Simulation summary

Formula & Space group & System & Theory & Calculated band gap [eV] \\
\hline
MgZrN2 & I41/amd & (110) surface, 7.9 Å film & HISS & 2.18 \\
KGaSe2 (potassium gallium selenide) & C2/c & - & HISS & 3.77 \\